Relaxed structures from a DFT study of these cases:
- HfCl4 adsorbed on a full inhibitor layer of pyridine (bound by pyridine → C5H4N* + ½ H2; 4.2 per nm²) on bare Pt(111)
- the reaction HfCl4 → HfCl3* + Cl* at a full inhibitor layer of pyridine (bound by pyridine → C5H4N* + ½ H2; 4.2 per nm²) on bare Pt(111)
- HfCl4 adsorbed on a full inhibitor layer of pyridine (bound by pyridine → C5H4N* + ½ H2; 4.2 per nm²), less one molecule per cell, on bare Pt(111)
- the reaction HfCl4 → HfCl3* + Cl* at a full inhibitor layer of pyridine (bound by pyridine → C5H4N* + ½ H2; 4.2 per nm²), less one molecule per cell, on bare Pt(111)

They can include metastable forms and reference structures, such as a clean host or a free molecule. Learned potentials proposed many of the starting structures, and made any amorphous part.

A slab (C30H24N6Pt100), relaxed in r2SCAN+rVV10 with the first 50 atoms held:
160
Lattice="13.878 0 0 -6.939 12.0187 0 0 0 25" pbc="T T F"
Pt 0 1.602 6
Pt 2.776 1.602 6
Pt 5.551 1.602 6
Pt 8.327 1.602 6
Pt 11.102 1.602 6
Pt -1.388 4.006 6
Pt 1.388 4.006 6
Pt 4.163 4.006 6
Pt 6.939 4.006 6
Pt 9.715 4.006 6
Pt -2.776 6.41 6
Pt 0 6.41 6
Pt 2.776 6.41 6
Pt 5.551 6.41 6
Pt 8.327 6.41 6
Pt -4.163 8.814 6
Pt -1.388 8.814 6
Pt 1.388 8.814 6
Pt 4.163 8.814 6
Pt 6.939 8.814 6
Pt -5.551 11.217 6
Pt -2.776 11.217 6
Pt 0 11.217 6
Pt 2.776 11.217 6
Pt 5.551 11.217 6
Pt 1.388 0.801 8.266
Pt 4.163 0.801 8.266
Pt 6.939 0.801 8.266
Pt 9.715 0.801 8.266
Pt 12.49 0.801 8.266
Pt 0 3.205 8.266
Pt 2.776 3.205 8.266
Pt 5.551 3.205 8.266
Pt 8.327 3.205 8.266
Pt 11.102 3.205 8.266
Pt -1.388 5.609 8.266
Pt 1.388 5.609 8.266
Pt 4.163 5.609 8.266
Pt 6.939 5.609 8.266
Pt 9.715 5.609 8.266
Pt -2.776 8.012 8.266
Pt 0 8.012 8.266
Pt 2.776 8.012 8.266
Pt 5.551 8.012 8.266
Pt 8.327 8.012 8.266
Pt -4.163 10.416 8.266
Pt -1.388 10.416 8.266
Pt 1.388 10.416 8.266
Pt 4.163 10.416 8.266
Pt 6.939 10.416 8.266
Pt 8.328 0.011 10.498
Pt 11.122 0.002 10.542
Pt 1.396 2.399 10.502
Pt 4.197 2.409 10.524
Pt 9.717 2.397 10.519
Pt -2.769 4.806 10.486
Pt 0.018 4.831 10.523
Pt 2.82 4.798 10.515
Pt 8.32 4.818 10.515
Pt -1.375 7.179 10.505
Pt 1.419 7.185 10.513
Pt 6.941 7.183 10.514
Pt -5.519 9.628 10.506
Pt -2.778 9.624 10.484
Pt 0.033 9.599 10.492
Pt 5.543 9.612 10.495
Pt -1.398 12.002 10.527
Pt 6.924 12.008 10.545
Pt 2.805 0.052 10.595
Pt 6.987 2.415 10.612
Pt 12.471 2.391 10.56
Pt 5.55 4.781 10.589
Pt 4.221 7.213 10.581
Pt 9.692 7.23 10.583
Pt 2.774 9.554 10.57
Pt 1.368 4.028 12.745
Pt 9.753 4.04 12.733
Pt -1.381 8.775 12.671
Pt 6.994 8.832 12.695
Pt 2.781 11.181 12.722
Pt 5.58 1.512 12.795
Pt 0.049 1.635 12.812
Pt -1.35 4.031 12.802
Pt -2.764 6.374 12.792
Pt 2.845 6.376 12.766
Pt -5.55 11.218 12.785
Pt 0.019 11.17 12.767
Pt 2.799 1.53 12.888
Pt 8.373 1.512 12.947
Pt 11.169 1.671 12.88
Pt 6.983 3.829 12.886
Pt 4.173 3.982 12.915
Pt 0.026 6.4 12.927
Pt 5.6 6.432 12.927
Pt 8.336 6.429 12.905
Pt -4.124 8.771 12.893
Pt 1.434 8.8 12.872
Pt -2.737 11.168 12.94
Pt 5.608 11.235 12.871
Pt 4.202 8.81 12.953
C 7.015 6.043 14.487
C 9.128 1.314 14.745
C 3.591 3.491 14.726
N 7.006 4.685 14.716
C 0.24 7.102 14.747
N 10.455 1.584 14.792
N 2.979 2.284 14.781
N 0.892 8.288 14.775
N -3.682 9.347 14.81
C 4.605 9.425 14.769
C -2.994 10.512 14.769
N 5.35 10.559 14.79
H 7.005 7.958 15.48
C 7 6.885 15.634
H 2.008 0.808 15.833
H 1.557 9.951 15.793
H 6.519 11.91 15.804
H 7.427 0.693 15.887
C 8.469 0.984 15.937
C 11.125 1.69 15.944
C 2.48 1.779 15.916
H 12.168 1.97 15.858
C 6.984 4.147 15.931
C 3.706 4.241 15.903
H 4.18 5.214 15.856
H -0.769 5.621 15.919
C -0.25 6.57 15.945
H -4.427 7.74 15.859
C -3.9 8.681 15.949
C 1.047 9 15.898
C 5.891 11.035 15.918
H -1.988 12.003 15.928
H 6.968 3.066 15.972
H 3.701 7.895 15.963
C 4.306 8.792 15.981
C -2.53 11.066 15.966
C 6.992 6.335 16.898
C 9.159 1.049 17.137
C 10.498 1.435 17.15
C 2.581 2.482 17.102
C 3.2 3.732 17.087
C 6.986 4.945 17.063
C -0.083 7.287 17.12
C 0.565 8.521 17.101
C 5.649 10.422 17.134
C -3.459 9.192 17.156
C 4.823 9.299 17.162
C -2.769 10.404 17.16
H 6.988 6.989 17.765
H 2.175 2.059 18.011
H 3.28 4.312 18.001
H 6.981 4.484 18.042
H 0.694 9.11 18
H 6.095 10.824 18.034
H 8.654 0.804 18.065
H 11.057 1.518 18.073
H -0.473 6.891 18.051
H -3.645 8.64 18.068
H 4.606 8.804 18.102
H -2.41 10.824 18.093

A slab (C30Cl4H24HfN6Pt100), relaxed in r2SCAN+rVV10 with the first 50 atoms held:
165
Lattice="13.878 0 0 -6.939 12.0187 0 0 0 27.5" pbc="T T F"
Pt 0 1.602 6
Pt 2.776 1.602 6
Pt 5.551 1.602 6
Pt 8.327 1.602 6
Pt 11.102 1.602 6
Pt -1.388 4.006 6
Pt 1.388 4.006 6
Pt 4.163 4.006 6
Pt 6.939 4.006 6
Pt 9.715 4.006 6
Pt -2.776 6.41 6
Pt 0 6.41 6
Pt 2.776 6.41 6
Pt 5.551 6.41 6
Pt 8.327 6.41 6
Pt -4.163 8.814 6
Pt -1.388 8.814 6
Pt 1.388 8.814 6
Pt 4.163 8.814 6
Pt 6.939 8.814 6
Pt -5.551 11.217 6
Pt -2.776 11.217 6
Pt 0 11.217 6
Pt 2.776 11.217 6
Pt 5.551 11.217 6
Pt 1.388 0.801 8.266
Pt 4.163 0.801 8.266
Pt 6.939 0.801 8.266
Pt 9.715 0.801 8.266
Pt 12.49 0.801 8.266
Pt 0 3.205 8.266
Pt 2.776 3.205 8.266
Pt 5.551 3.205 8.266
Pt 8.327 3.205 8.266
Pt 11.102 3.205 8.266
Pt -1.388 5.609 8.266
Pt 1.388 5.609 8.266
Pt 4.163 5.609 8.266
Pt 6.939 5.609 8.266
Pt 9.715 5.609 8.266
Pt -2.776 8.012 8.266
Pt 0 8.012 8.266
Pt 2.776 8.012 8.266
Pt 5.551 8.012 8.266
Pt 8.327 8.012 8.266
Pt -4.163 10.416 8.266
Pt -1.388 10.416 8.266
Pt 1.388 10.416 8.266
Pt 4.163 10.416 8.266
Pt 6.939 10.416 8.266
Pt 1.387 2.39 10.528
Pt 4.17 2.416 10.504
Pt 6.967 2.408 10.529
Pt 9.72 2.371 10.498
Pt -2.759 4.823 10.479
Pt 0.027 4.811 10.48
Pt 2.811 4.818 10.523
Pt 8.333 4.827 10.497
Pt 1.436 7.214 10.539
Pt 6.95 7.192 10.507
Pt -5.499 9.62 10.493
Pt 0.008 9.559 10.501
Pt 5.56 9.612 10.498
Pt -1.413 11.986 10.502
Pt 1.401 11.98 10.48
Pt 2.803 0.035 10.582
Pt 13.857 0.002 10.578
Pt 12.461 2.363 10.554
Pt 5.544 4.797 10.555
Pt -4.149 7.233 10.647
Pt -1.39 7.203 10.565
Pt 4.22 7.222 10.605
Pt -2.737 9.583 10.569
Pt 2.795 9.591 10.62
Pt 4.174 11.983 10.559
Pt 5.571 1.512 12.743
Pt 9.729 3.979 12.682
Pt 6.996 8.832 12.703
Pt -0.021 11.171 12.694
Pt 8.306 1.514 12.832
Pt 6.979 3.826 12.796
Pt -1.34 4.023 12.767
Pt 1.396 4.056 12.801
Pt 0.036 6.357 12.839
Pt 2.835 6.393 12.822
Pt -5.544 11.222 12.769
Pt 0.078 1.628 12.88
Pt 2.829 1.568 12.894
Pt 11.207 1.679 12.86
Pt 4.181 3.987 12.889
Pt -2.798 6.352 12.897
Pt 5.607 6.396 12.94
Pt 8.321 6.437 12.883
Pt -4.141 8.796 12.947
Pt 1.458 8.817 12.889
Pt -2.742 11.16 12.929
Pt 2.748 11.224 12.882
Pt 5.592 11.219 12.897
Pt -1.304 8.713 12.959
Pt 4.228 8.806 12.977
C 9.322 0.493 14.463
C 6.974 5.952 14.481
N 10.399 1.31 14.714
C 3.87 3.413 14.742
N 7.115 4.596 14.65
N 3.183 2.253 14.809
C -0.55 8.647 14.796
N 0.774 8.9 14.798
C 4.743 9.341 14.793
N -3.917 9.545 14.845
N 5.356 10.547 14.828
C -3.11 10.629 14.78
Hf -0.325 4.758 15.131
Cl -0.01 2.285 15.288
Cl -2.662 5.747 15.251
H 0.666 11.569 15.363
C 8.467 0.179 15.553
H 6.893 7.807 15.557
C 7.03 6.74 15.657
H 7.487 2.937 15.802
C 7.366 4.014 15.82
H 2.499 9.383 15.794
H 4.967 0.025 15.912
H 13.213 0.037 15.891
H 2.232 0.809 15.919
C 10.613 1.858 15.911
C 4.242 4.056 15.922
H 4.756 5.005 15.865
Cl 1.646 5.893 15.861
H 8.877 8.19 15.95
C 1.465 9.111 15.92
C 2.816 1.714 15.976
H 11.447 2.537 16.004
H 4.099 7.658 15.951
C -1.173 8.439 16.025
C 4.575 8.63 15.987
C -4.389 9.079 16.006
C 5.796 11.089 15.97
C -2.669 11.217 15.967
H -2.209 8.156 16.052
C 8.724 0.693 16.807
C 7.259 6.15 16.885
C 9.809 1.553 16.996
C 7.446 4.768 16.978
C 3.898 3.492 17.139
C 3.17 2.307 17.172
C -0.461 8.594 17.205
C 0.871 8.977 17.159
C 5.012 9.184 17.18
C -4.056 9.691 17.202
C 5.63 10.432 17.176
C -3.163 10.758 17.178
Cl -0.885 4.425 17.5
H 8.069 0.44 17.635
H 7.298 6.767 17.778
H 7.638 4.279 17.923
H 10.037 1.997 17.956
H 2.853 1.858 18.104
H 4.17 3.994 18.061
H 4.878 8.639 18.108
H 1.459 9.137 18.052
H -4.455 9.302 18.129
H 5.983 10.899 18.086
H -2.848 11.23 18.102
H -0.958 8.421 18.153

A slab (C30Cl4H24HfN6Pt100), relaxed in r2SCAN+rVV10 with the first 50 atoms held:
165
Lattice="13.878 0 0 -6.939 12.0187 0 0 0 27.5" pbc="T T F"
Pt 0 1.602 6
Pt 2.776 1.602 6
Pt 5.551 1.602 6
Pt 8.327 1.602 6
Pt 11.102 1.602 6
Pt -1.388 4.006 6
Pt 1.388 4.006 6
Pt 4.163 4.006 6
Pt 6.939 4.006 6
Pt 9.715 4.006 6
Pt -2.776 6.41 6
Pt 0 6.41 6
Pt 2.776 6.41 6
Pt 5.551 6.41 6
Pt 8.327 6.41 6
Pt -4.163 8.814 6
Pt -1.388 8.814 6
Pt 1.388 8.814 6
Pt 4.163 8.814 6
Pt 6.939 8.814 6
Pt -5.551 11.217 6
Pt -2.776 11.217 6
Pt 0 11.217 6
Pt 2.776 11.217 6
Pt 5.551 11.217 6
Pt 1.388 0.801 8.266
Pt 4.163 0.801 8.266
Pt 6.939 0.801 8.266
Pt 9.715 0.801 8.266
Pt 12.49 0.801 8.266
Pt 0 3.205 8.266
Pt 2.776 3.205 8.266
Pt 5.551 3.205 8.266
Pt 8.327 3.205 8.266
Pt 11.102 3.205 8.266
Pt -1.388 5.609 8.266
Pt 1.388 5.609 8.266
Pt 4.163 5.609 8.266
Pt 6.939 5.609 8.266
Pt 9.715 5.609 8.266
Pt -2.776 8.012 8.266
Pt 0 8.012 8.266
Pt 2.776 8.012 8.266
Pt 5.551 8.012 8.266
Pt 8.327 8.012 8.266
Pt -4.163 10.416 8.266
Pt -1.388 10.416 8.266
Pt 1.388 10.416 8.266
Pt 4.163 10.416 8.266
Pt 6.939 10.416 8.266
Pt 1.403 2.415 10.531
Pt 4.174 2.425 10.51
Pt 6.967 2.408 10.542
Pt 9.733 2.392 10.549
Pt -2.736 4.773 10.491
Pt 8.331 4.788 10.494
Pt -4.142 7.232 10.508
Pt -1.354 7.157 10.538
Pt 6.937 7.177 10.523
Pt -5.519 9.624 10.486
Pt -2.718 9.595 10.518
Pt 0.039 9.569 10.491
Pt 5.539 9.608 10.495
Pt -1.401 11.995 10.505
Pt 1.412 12.004 10.481
Pt 4.173 12.005 10.543
Pt 6.914 12.012 10.541
Pt 2.81 0.036 10.565
Pt 12.48 2.379 10.591
Pt 0.041 4.814 10.554
Pt 2.805 4.818 10.556
Pt 5.525 4.796 10.562
Pt 1.425 7.19 10.554
Pt 4.216 7.218 10.645
Pt 2.792 9.586 10.616
Pt 5.564 1.519 12.748
Pt 9.747 3.903 12.726
Pt -2.69 6.397 12.714
Pt 8.299 6.468 12.697
Pt 6.976 8.846 12.713
Pt -0.002 11.18 12.703
Pt 0.117 1.628 12.831
Pt 6.92 3.891 12.811
Pt 2.815 6.402 12.841
Pt -1.321 8.749 12.798
Pt -4.161 8.83 12.81
Pt -5.53 11.245 12.761
Pt 2.831 1.549 12.874
Pt 8.277 1.544 12.862
Pt 11.279 1.658 12.911
Pt -1.308 4.011 12.913
Pt 1.404 4.048 12.895
Pt 1.552 8.872 12.875
Pt -2.716 11.145 12.932
Pt 5.635 11.23 12.874
Pt 2.763 11.275 12.862
Pt 4.125 3.969 12.958
Pt 5.588 6.374 13.02
Pt 4.255 8.811 13.005
Pt 0.037 6.405 13.075
C 9.317 0.522 14.46
C -0.418 7.996 14.531
Cl 9.77 5.629 14.591
N 10.428 1.284 14.725
N 6.862 4.548 14.729
C 6.402 5.821 14.738
N 0.765 8.656 14.725
C -3.007 10.439 14.749
N 3.229 2.09 14.797
C 3.842 3.293 14.798
N -3.868 9.396 14.757
C 4.636 9.465 14.812
N 5.331 10.624 14.81
Hf -0.009 4.556 15.204
H 0.646 11.626 15.356
H -2.146 7.222 15.548
C 8.466 0.206 15.554
H 7.706 2.925 15.672
C -1.206 7.735 15.673
H 13.248 0.114 15.813
H 2.44 0.479 15.791
C 7.369 3.945 15.809
H 8.821 8.05 15.769
C 2.983 1.404 15.912
C 10.696 1.773 15.936
C 6.553 6.562 15.916
H 6.266 7.602 15.92
C -4.358 8.87 15.884
C 1.166 9.092 15.914
H 2.094 9.644 15.933
C 5.75 11.214 15.934
H 11.574 2.392 16.028
C 4.19 3.859 16.021
H 3.761 7.941 16.04
C 4.313 8.874 16.037
C -2.501 10.899 15.966
H -1.765 11.693 15.963
Cl 0.259 2.373 16.124
H 4.594 4.858 16.052
Cl 1.672 5.755 16.382
C 8.755 0.681 16.817
Cl -1.817 4.858 16.764
C -0.773 8.139 16.92
C 9.882 1.483 17.018
C 7.468 4.621 17.011
C 7.074 5.956 17.05
C 3.388 1.89 17.141
C 0.418 8.846 17.053
C -3.956 9.362 17.114
C -2.994 10.367 17.148
C 3.983 3.142 17.19
C 4.718 9.484 17.216
C 5.454 10.665 17.169
H 8.094 0.442 17.644
H -1.372 7.899 17.79
H 7.886 4.12 17.873
H 3.18 1.317 18.035
H 10.139 1.885 17.989
H 7.182 6.532 17.963
H -4.366 8.935 18.02
H 0.782 9.187 18.013
H 4.262 3.582 18.141
H -2.624 10.736 18.098
H 5.79 11.168 18.066
H 4.468 9.031 18.17

A slab (C30Cl4H24HfN6Pt100), relaxed in r2SCAN+rVV10 with the first 50 atoms held:
165
Lattice="13.878 0 0 -6.939 12.0187 0 0 0 27.5" pbc="T T F"
Pt 0 1.602 6
Pt 2.776 1.602 6
Pt 5.551 1.602 6
Pt 8.327 1.602 6
Pt 11.102 1.602 6
Pt -1.388 4.006 6
Pt 1.388 4.006 6
Pt 4.163 4.006 6
Pt 6.939 4.006 6
Pt 9.715 4.006 6
Pt -2.776 6.41 6
Pt 0 6.41 6
Pt 2.776 6.41 6
Pt 5.551 6.41 6
Pt 8.327 6.41 6
Pt -4.163 8.814 6
Pt -1.388 8.814 6
Pt 1.388 8.814 6
Pt 4.163 8.814 6
Pt 6.939 8.814 6
Pt -5.551 11.217 6
Pt -2.776 11.217 6
Pt 0 11.217 6
Pt 2.776 11.217 6
Pt 5.551 11.217 6
Pt 1.388 0.801 8.266
Pt 4.163 0.801 8.266
Pt 6.939 0.801 8.266
Pt 9.715 0.801 8.266
Pt 12.49 0.801 8.266
Pt 0 3.205 8.266
Pt 2.776 3.205 8.266
Pt 5.551 3.205 8.266
Pt 8.327 3.205 8.266
Pt 11.102 3.205 8.266
Pt -1.388 5.609 8.266
Pt 1.388 5.609 8.266
Pt 4.163 5.609 8.266
Pt 6.939 5.609 8.266
Pt 9.715 5.609 8.266
Pt -2.776 8.012 8.266
Pt 0 8.012 8.266
Pt 2.776 8.012 8.266
Pt 5.551 8.012 8.266
Pt 8.327 8.012 8.266
Pt -4.163 10.416 8.266
Pt -1.388 10.416 8.266
Pt 1.388 10.416 8.266
Pt 4.163 10.416 8.266
Pt 6.939 10.416 8.266
Pt 1.405 2.402 10.515
Pt 4.174 2.426 10.509
Pt 6.96 2.405 10.539
Pt 9.725 2.398 10.545
Pt -2.74 4.795 10.496
Pt 0.039 4.796 10.504
Pt 8.328 4.791 10.491
Pt -4.13 7.236 10.524
Pt 6.944 7.178 10.524
Pt -5.517 9.619 10.481
Pt -2.713 9.591 10.543
Pt 0.034 9.565 10.501
Pt 5.535 9.609 10.497
Pt -1.407 11.989 10.513
Pt 1.404 11.998 10.483
Pt 4.161 12.004 10.545
Pt 6.909 12.009 10.524
Pt 2.813 0.033 10.561
Pt 12.468 2.377 10.576
Pt 2.81 4.828 10.55
Pt 5.524 4.803 10.562
Pt -1.357 7.18 10.557
Pt 1.448 7.211 10.552
Pt 2.794 9.591 10.645
Pt 4.226 7.229 10.666
Pt 9.741 3.918 12.72
Pt 8.304 6.475 12.698
Pt 6.967 8.849 12.707
Pt -5.548 11.247 12.738
Pt -0.012 11.192 12.705
Pt 5.555 1.522 12.754
Pt 0.101 1.626 12.809
Pt 6.919 3.894 12.802
Pt -2.64 6.417 12.763
Pt -4.153 8.829 12.817
Pt 8.274 1.544 12.854
Pt 2.816 1.554 12.872
Pt 11.269 1.68 12.896
Pt -1.296 4.016 12.876
Pt 1.425 4.017 12.856
Pt 0.095 6.364 12.891
Pt 2.825 6.405 12.86
Pt -1.274 8.741 12.907
Pt 1.492 8.856 12.934
Pt 5.611 11.243 12.852
Pt 2.749 11.266 12.878
Pt 4.143 3.971 12.952
Pt 5.59 6.389 13.034
Pt -2.732 11.151 12.952
Pt 4.238 8.827 13.051
C 9.338 0.519 14.47
Cl 9.754 5.668 14.571
N 10.426 1.322 14.712
N 6.857 4.535 14.723
C 6.408 5.811 14.744
N 3.164 2.134 14.796
C 3.817 3.316 14.792
C -0.579 8.589 14.752
N 0.728 8.913 14.825
N -3.987 9.458 14.755
C 4.705 9.499 14.838
C -3.146 10.518 14.769
N 5.365 10.68 14.796
Hf -0.016 4.757 15.123
H 0.679 11.623 15.391
C 8.489 0.222 15.57
H 7.675 2.89 15.647
H 13.256 0.229 15.732
H 8.662 8.12 15.728
H 2.252 0.595 15.798
C 7.353 3.913 15.797
C 2.837 1.494 15.918
C 10.663 1.878 15.902
C 6.571 6.535 15.93
H 6.3 7.578 15.945
H -2.265 7.911 15.877
C -1.258 8.291 15.928
C -4.542 8.957 15.864
H 2.352 9.503 15.93
C 5.802 11.309 15.892
H 11.512 2.544 15.967
C 4.153 3.891 16.014
H 4.598 4.873 16.038
C 1.331 9.164 15.987
C -2.722 11.015 16.002
H -1.988 11.81 16.023
Cl 0.16 2.599 16.137
H 3.956 7.96 16.128
C 4.471 8.913 16.087
Cl 1.723 5.939 16.238
Cl -1.779 5.242 16.666
C 8.763 0.745 16.818
C 9.86 1.594 16.993
C 7.459 4.573 17.006
C 7.086 5.913 17.058
C -0.63 8.489 17.149
C -4.223 9.488 17.102
C 5.58 10.769 17.146
C 3.218 1.993 17.15
C 3.875 3.213 17.192
C 0.663 8.988 17.185
C 4.904 9.555 17.239
C -3.278 10.507 17.167
H 8.11 0.51 17.652
H 10.097 2.041 17.95
H 7.868 4.056 17.864
H 2.944 1.457 18.049
H 7.203 6.479 17.976
H -4.682 9.079 17.993
H 5.929 11.3 18.022
H 4.143 3.661 18.142
H -1.161 8.254 18.064
H 1.18 9.186 18.115
H -2.969 10.905 18.128
H 4.718 9.103 18.207

A slab (C30H24N6Pt100), relaxed in r2SCAN+rVV10 with the first 50 atoms held:
160
Lattice="13.878 0 0 -6.939 12.0187 0 0 0 25" pbc="T T F"
Pt 0 1.602 6
Pt 2.776 1.602 6
Pt 5.551 1.602 6
Pt 8.327 1.602 6
Pt 11.102 1.602 6
Pt -1.388 4.006 6
Pt 1.388 4.006 6
Pt 4.163 4.006 6
Pt 6.939 4.006 6
Pt 9.715 4.006 6
Pt -2.776 6.41 6
Pt 0 6.41 6
Pt 2.776 6.41 6
Pt 5.551 6.41 6
Pt 8.327 6.41 6
Pt -4.163 8.814 6
Pt -1.388 8.814 6
Pt 1.388 8.814 6
Pt 4.163 8.814 6
Pt 6.939 8.814 6
Pt -5.551 11.217 6
Pt -2.776 11.217 6
Pt 0 11.217 6
Pt 2.776 11.217 6
Pt 5.551 11.217 6
Pt 1.388 0.801 8.266
Pt 4.163 0.801 8.266
Pt 6.939 0.801 8.266
Pt 9.715 0.801 8.266
Pt 12.49 0.801 8.266
Pt 0 3.205 8.266
Pt 2.776 3.205 8.266
Pt 5.551 3.205 8.266
Pt 8.327 3.205 8.266
Pt 11.102 3.205 8.266
Pt -1.388 5.609 8.266
Pt 1.388 5.609 8.266
Pt 4.163 5.609 8.266
Pt 6.939 5.609 8.266
Pt 9.715 5.609 8.266
Pt -2.776 8.012 8.266
Pt 0 8.012 8.266
Pt 2.776 8.012 8.266
Pt 5.551 8.012 8.266
Pt 8.327 8.012 8.266
Pt -4.163 10.416 8.266
Pt -1.388 10.416 8.266
Pt 1.388 10.416 8.266
Pt 4.163 10.416 8.266
Pt 6.939 10.416 8.266
Pt 1.406 2.394 10.493
Pt 4.186 2.424 10.515
Pt 9.715 2.374 10.527
Pt -2.761 4.801 10.477
Pt 0.024 4.798 10.459
Pt 2.823 4.833 10.527
Pt 8.327 4.792 10.495
Pt -1.359 7.2 10.501
Pt 1.458 7.22 10.531
Pt 6.94 7.174 10.514
Pt -5.508 9.615 10.49
Pt 0.035 9.578 10.51
Pt 5.55 9.596 10.514
Pt -1.399 11.996 10.522
Pt 1.403 11.992 10.496
Pt 4.163 11.983 10.546
Pt 6.918 11.996 10.523
Pt 2.82 0.039 10.572
Pt 6.972 2.402 10.559
Pt 12.462 2.367 10.553
Pt 5.538 4.795 10.575
Pt -4.14 7.251 10.552
Pt -2.721 9.603 10.551
Pt 4.236 7.23 10.673
Pt 2.794 9.586 10.668
Pt 1.395 4.041 12.74
Pt 9.768 4.001 12.74
Pt 7.02 8.79 12.716
Pt -5.539 11.22 12.737
Pt -0.01 11.185 12.727
Pt 5.571 1.536 12.77
Pt 0.088 1.633 12.789
Pt 11.256 1.696 12.85
Pt 6.977 3.89 12.836
Pt -1.311 4.03 12.791
Pt -2.726 6.333 12.78
Pt 0.054 6.345 12.755
Pt 2.818 6.402 12.842
Pt 8.416 6.393 12.758
Pt 5.628 11.234 12.84
Pt 8.316 1.545 12.884
Pt 2.806 1.55 12.864
Pt 4.166 3.989 12.927
Pt -1.333 8.7 12.854
Pt -4.129 8.76 12.889
Pt 1.483 8.849 12.941
Pt -2.733 11.154 12.94
Pt 2.758 11.251 12.896
Pt 5.642 6.386 13.018
Pt 4.256 8.812 13.067
C 9.393 0.531 14.482
N 10.493 1.335 14.69
C 3.63 3.456 14.745
N 6.921 4.558 14.746
C 6.506 5.85 14.722
C -0.647 8.343 14.669
N 2.961 2.279 14.766
N 0.65 8.698 14.808
N -3.93 9.476 14.797
C 4.728 9.509 14.841
C -3.148 10.582 14.767
N 5.39 10.691 14.787
H 0.82 11.567 15.493
C 8.622 0.19 15.63
H 13.303 0.235 15.694
H 7.714 2.926 15.716
H -2.338 7.477 15.658
H 1.883 0.84 15.764
C 7.412 3.96 15.835
C -1.338 7.865 15.789
H 8.816 8.107 15.834
C 2.421 1.773 15.88
C 10.802 1.864 15.874
H 11.658 2.53 15.886
C 3.798 4.149 15.95
H 4.321 5.096 15.942
C 6.686 6.605 15.89
H 6.44 7.655 15.871
C -4.435 8.984 15.934
C 5.844 11.321 15.875
H 4.822 0.018 15.952
C 1.24 8.771 16.004
H 2.253 9.142 16.009
C -2.772 11.175 15.976
C 4.515 8.932 16.099
H 4.026 7.968 16.151
C 8.964 0.694 16.867
C 10.061 1.557 17.002
C 7.535 4.656 17.023
C 7.184 6.005 17.035
C -0.728 7.897 17.03
C 2.566 2.424 17.089
C 3.271 3.625 17.118
C -4.135 9.574 17.149
C 5.64 10.79 17.136
C 0.568 8.395 17.152
C 4.964 9.578 17.243
C -3.274 10.67 17.165
H 8.369 0.431 17.735
H 7.928 4.156 17.898
H 7.31 6.595 17.938
H -1.265 7.545 17.903
H 2.127 1.998 17.982
H 10.342 1.978 17.958
H 6.005 11.319 18.006
H 3.395 4.163 18.052
H 1.066 8.469 18.11
H -4.555 9.166 18.059
H -3.001 11.136 18.106
H 4.798 9.128 18.216
